{"formula": "tetragonal ordered HgCl0.5I0.5", "sg": "I4mm", "xc": "HSE06@PBE", "calculated min. direct gap [eV]": 3.333}